Compound & Symmetry & Case & Theory & Remark & Density of states within about 0.4 eV of the Fermi level [states/eV per atom] \\
\hline
PtNiAl3 & Cm & under -0.5% of biaxial strain in the (11-20) plane & r²SCAN & - & 0.218 \\
cubic CuSrH₃ & Pm-3m & - & GGA-PBEsol & doubtful & 0.048 \\
trigonal NbWSe₃Te & P3m1 & As at the Se position (AsSe) (site 3 of 3), under -1% of biaxial strain in the (0001) plane, 1 in 12 & rev-vdW-DF2 & doubtful & 0.573 \\
trigonal Hf₄TiS₂Se₈ & P3m1 & neutral Ti-on-Hf antisite defect (TiHf) (site 1 of 4), 45-atom cell & GGA-PBE & doubtful & 0.141 \\
rhombohedral LiAu & R-3m & - & GGA-PBE & - & 0.225 \\
trigonal TiV₃Al₂C₂ & P3m1 & Cd at the Al position (Cd_Al) (next to 6 Al and 6 V), 1 in 8 & AM05 & - & 0.513 \\
cubic NaTh₃ & Pm-3m & neutral Th self-interstitial (Thᵢ), 32-atom cell & r2SCAN+SOC & - & 1.287 \\
RuCo2NiSi8 & P4/mmm & - & DFT-LDA & - & 0.369 \\